amorphous InGaZnO₄ with a low mass density of 5.24 g cm⁻³, In atom (neighbours O at 2.06, 2.07, 2.09 and 2.36 Å; H at 1.78 Å; nearest metal Zn at 2.97 Å; 1.78 Å from the defect) at an O vacancy holding two H (charge 0; as two H on metals; the missing O was bonded to 2 In and 2 Zn; nearest metals In at 1.9 Å, In at 2.2 Å, Zn at 2.3 Å, Zn at 2.3 Å and Ga at 3.4 Å) | r2SCAN meta-GGA (remark: not checked against measurements; a learned potential made the glass; with the core hole its sign may differ) | initial-state contribution to the In 1s binding energy shift from the average over In atoms in the defect-free film: 0.10 eV | In 1s binding energy shift in the initial-state approximation, relative to the same atom without the defect: 0.46 eV